First-principles data

According to BEEF-vdW on rev-vdW-DF2 geometries, an ordered monolayer of the carboxylic acid C12H24O2 (R-COOH → RCOO* + ½ H2, R = undecyl) on clean Cu(111) (packing density 4.55 molecules/nm², 1 per supercell) (remark: not checked against measurements) has an average reaction energy per adsorbate (uncoated surface and gas as reference, negative = favourable) of -1.11 eV and a bare-substrate work function of 4.98 eV. At the optB88-vdW on rev-vdW-DF2 geometries level, an ordered monolayer of the sulfonic acid C12H26O3S (R-SO3H → RSO3* + H*, R = dodecyl, H* on a surface anion) on bare monoclinic HfO2(001) (3.79 molecules per nm², 1 per cell) (remark: not checked against measurements) shows an average reaction energy per adsorbate (uncoated surface and gas as reference, negative = favourable) of -4.34 eV.